Computed values

## AlCoCu (P6̄2m, No. 189)
GGA-PBEsol results
average DOS within approximately ±0.4 eV of the Fermi level: 0.709 states/eV per atom
spin polarization around the Fermi energy: -29.89 %
highest spin magnetic moment among all atomic sites: 0.883 μB

## Ag₃Ba₄Ga (Pmm2, No. 25)
r2SCAN+D4 results
average DOS within approximately ±0.4 eV of the Fermi level: 0.782 states/eV per atom